PET-OMat-S (machine-learned potential) run on GeSi3O8 (space group P2/m, monoclinic), -2.4% strain applied along the [100] axis finished: volume = 8.4 Å³/atom
r²SCAN run on In6PAs5 (space group P3m1), -1.2% biaxial strain in the (0001) plane finished: total energy per atom referenced to zero strain = 3.218 meV atom⁻¹, average in-plane normal stress (+ tensile, − compressive) = -1.569 GPa
PBEsol run on VNbO4 (space group Cmmm), -1.5% uniaxial strain along [100] finished: d_max from O to its first coordination shell = 2.007 Å, mean transverse strain ε_trans = 0.325 %
HSEsol run on zinc-blende BP finished: theoretical energy band gap = 1.93 eV; vs experiment: band gap 2.0 eV (298 K)
PBEsol run on IrRu (space group P4/mmm, tetragonal) finished: crystallographic density Dx = 17.78 g/cm3, mean nearest-neighbour (NN) spacing = 2.682 Å, a-axis lattice constant = 2.682 Å, lattice parameter c = 3.806 Å, mean distance between the ruthenium site and the 12 closest atoms = 2.685 Å
r²SCAN run on Ti3PtSi4 (space group Pm, monoclinic), -1.5% strain applied along the [001] axis finished: d_max from Ti to its first coordination shell = 2.761 Å, mean transverse strain ε_trans = 0.479 %
LDA run on Li2AuP (space group P63/mmc), +1.2% biaxial strain in the (0001) plane finished: theoretical energy band gap = 0.00 eV
PBEsol run on AgCrO2 (space group R3m, rhombohedral) (remark: not the ground state) finished: magnetization M = 0.74 μB/atom